crystal  space group  theory  mean distance from W to its 8 nearest neighbours [Å]
WMoV12  P-1  r2SCAN meta-GGA  2.607